r²SCAN+rVV10 run on Nb7B4C4 (Immm, orthorhombic) finished: magnetic moment = 0.0 μB per atom